ordered Cd0.875Zn0.125Se0.625Te0.375 (P3m1), neutral O interstitial, 48-atom cell, from the pure elements; DFT-PBEsol; defect formation enthalpy ΔH_f -0.2 eV
BaCoSi (P4/nmm), (100) surface, 5.8 Å film; DFT-r2SCAN; work function φ 2.1 eV
Ta3NbAu2 (Fmm2); MACE-MPA-0 (machine-learned potential) (remark: doubtful: it relaxed to a cell whose proportions differ from the given one's by over 8%); transverse elastic wave velocity in the polycrystal 1.463 km/s; elastic Debye temperature θ_D 187.2 K
InGaSe3 (Cc), (010) surface, 17.9 Å film; r2SCAN+D3(BJ)-ATM; E_vac − E_VBM 6.0 eV
ordered Cd0.2Hg0.8S0.2Se0.8 (Imm2), (010) surface, 4.3 Å film; DFT-PBEsol; electron affinity 4.2 eV
Hf3SiC (Cmcm), (110) surface, 9.7 Å film; DFT-r2SCAN; work function φ 3.6 eV
Ti2PtNiAl2 (P-6m2); MACE-MPA-0 (machine-learned potential); elastic tensor component C44 35.15 GPa; ν_VRH 0.335; polycrystalline P-wave velocity 5.262 km/s; transverse elastic wave velocity in the polycrystal 2.621 km/s; elastic Debye temperature θ_D 357.7 K
Co3Ni (P63/mmc); HISS (remark: doubtful: the cells may be in different spin or electronic states, so their differences needn't come from the stated change); DOS within ~0.2 eV of E_F 0.263 states/eV per atom; DOS spin polarization near E_F -27.28 %; highest spin moment of any atom 2.100 μ_B